Calculated properties

According to r²SCAN, B$_\text{i}$ (q = 0) in La$_{8}$SnSb$_{3}$Te$_{4}$ (R-3m) (32-atom cell) has an electronic DOS in a window of about ±0.4 eV centered on the Fermi energy of 0.388 states/eV per atom.
At the r²SCAN+D3(BJ) level, Ba2Pt3Zn6 (P31m) shows an electronic DOS in a window of about ±0.4 eV centered on the Fermi energy of 0.367 states/eV per atom.
According to LDA, ZrTa2 (Fd-3m) has an electronic DOS in a window of about ±0.4 eV centered on the Fermi energy of 1.745 states/eV per atom.
According to r²SCAN, ZrTiPd (I4mm) has an electronic DOS in a window of about ±0.4 eV centered on the Fermi energy of 0.739 states/eV per atom.
At the r²SCAN level, In$_\text{Pd}$ in TiPd (P4/mmm) (1 in 16) shows an electronic DOS in a window of about ±0.4 eV centered on the Fermi energy of 1.115 states/eV per atom.
According to PBEsol, Y$_{2}$SiS (I4$_{1}$/amd) has an electronic DOS in a window of about ±0.4 eV centered on the Fermi energy of 0.289 states/eV per atom, a Hill shear modulus of 52.34 GPa, an E$_{Hill}$ of 129.6 GPa, a second-order elastic constant C$_{11}$ of 202.9 GPa, a second-order elastic constant C$_{12}$ of 24.10 GPa and a second-order elastic constant C$_{13}$ of 21.79 GPa.
According to r²SCAN+SOC, Sc$_\text{i}$ (q = 0) in ScHfZr$_{6}$ (Amm2) (32-atom cell) has an electronic DOS in a window of about ±0.4 eV centered on the Fermi energy of 0.972 states/eV per atom.
At the PBEsol level, Vac$_\text{Y}$ (q = 0) (next to 12 Ni and 4 Y) in MgY$_{3}$Ni$_{8}$ (Cm) (36-atom cell) (remark: doubtful: it relaxed to a cell whose proportions differ from the given one's by over 8%) shows an electronic DOS in a window of about ±0.4 eV centered on the Fermi energy of 0.872 states/eV per atom.